{"formula": "Co2AgNi5", "sg": "P2, No. 3", "case": "(001) plane strained biaxially by +0.75%", "xc": "PBEsol+DMFT", "largest persistent d-electron local moment in the paramagnet [μB]": 1.378, "maximum equal-time d-shell moment [μB]": 1.788, "quasiparticle mass renormalisation": 3.175}
{"formula": "Ti4Ru2Fe4Ir2Zn3Ga", "sg": "Fmm2, No. 42", "case": "under 4 GPa", "xc": "PBEsol+DMFT", "largest persistent d-electron local moment in the paramagnet [μB]": 1.406, "maximum equal-time d-shell moment [μB]": 2.119, "quasiparticle mass renormalisation": 1.985}
{"formula": "YFeB", "sg": "P4/nmm, No. 129", "case": "(001) plane strained biaxially by +1%", "xc": "PBEsol+DMFT", "largest persistent d-electron local moment in the paramagnet [μB]": 0.393, "maximum equal-time d-shell moment [μB]": 1.747, "quasiparticle mass renormalisation": 1.307}
{"formula": "Hf3Zr3CoSb2", "sg": "P-62m, No. 189", "xc": "PBEsol+DMFT", "largest persistent d-electron local moment in the paramagnet [μB]": 0.122, "maximum equal-time d-shell moment [μB]": 1.444, "quasiparticle mass renormalisation": 1.049}